## Dy3RuPt2Sn3 [P-62m]
r²SCAN results
heat of formation: -1.04 eV/atom

## orthorhombic NbO2Br [Pnma, #62]
r²SCAN+rVV10 results
heat of formation: -2.37 eV/atom

## Mg-doped InP (2×10¹⁶ cm⁻³) under +0.2% strain
VASP (PBEsol) results
remark: the next with an even envelope
separation from the next energy level: 7.70 meV

## Ba2Rh5B4 [Fmmm], (010) surface
r²SCAN results
E_vac − EF: 2.10 eV

## rhombohedral Mo6MgS8(11-20) slab [R-3, #148]
r²SCAN results
surface energy σ: 0.46 J m-2

## monoclinic Ni2Ba3F14 [C2/m, #12]
r²SCAN, on the structure from r²SCAN+U, of the electrons alone results
n (r²SCAN): 1.690
birefringence Δn (r2SCAN): 0.076

## BaPt2As2 [P4/nmm], (101) surface
r²SCAN results
surface energy σ: 0.60 J m-2

## CuAlSnSe4 [I-4]
HSE06 results
calculated Eg^dir: 1.59 eV

## trigonal SnInAsO6 [P312, #149]
r²SCAN+rVV10 results
mean atomic volume: 11.3 Å³/atom

## SiO2 ferrierite (298 K, 8 bar)
PBE-D3(BJ) results
energy relative to quartz: 10.3 kJ/mol per T

## DyPtSn [P-62m]
r²SCAN results
heat of formation: -1.20 eV/atom

## Zn2ZrTiN4 [Pc]
HSE06+D3 results
mean atomic volume: 11.1 Å³/atom

## monoclinic Hf2Al2Ba4O11 [Cm, #8]
r²SCAN results
mean atomic volume: 14.9 Å³/atom

## cubic Pa2Ba2O7 [Fd-3m, #227]
r²SCAN results
volumetric mass density: 7.22 g/cc
energy relative to competing phases: 48 meV atom⁻¹
cohesive energy per atom: 6.98 eV/atom

## monoclinic BeK2O2 [P2_1/c, #14]
r²SCAN results
calculated E_gap: 3.72 eV

## monoclinic Zr2ZnNaF11 [C2/m, #12]
r²SCAN results
heat of formation: -3.64 eV/atom

## monoclinic Na5C2H3Cl5 [P2/m, #10]
r²SCAN results
volumetric mass density: 2.04 g/cc
energy relative to competing phases: 39 meV atom⁻¹
cohesive energy per atom: 3.70 eV/atom

## rhombohedral AlTe2 [R-3m, #166]
r²SCAN+rVV10 results
heat of formation: -0.27 eV/atom

## tetragonal InSr2O3Cl [P4/nmm, #129]
G0W0@r²SCAN results
calculated Eg^QP (G₀W₀): 4.37 eV

## hexagonal Ir2GdP [P6_222, #180]
r²SCAN results
mean atomic volume: 18.0 Å³/atom

## monoclinic KBCl4 [P2_1, #4]
evGW0 results
calculated E_gap: 9.53 eV

## cubic Al2CuNi [Fm-3m, #225]
PBE results
volumetric mass density: 5.79 g/cc
energy relative to competing phases: 27 meV atom⁻¹
cohesive energy per atom: 4.22 eV/atom
D(EF): 0.23 per eV per atom

## ThRu2Ge2 [I4/mmm]
r²SCAN results
magnetic moment: 0.00 μB per atom

## TiN: the TiN(001) surface with 1 N, 1 Si and 1 Ti added, structure 2f2491
r²SCAN results
ΔE vs. initial structure: -3.93 eV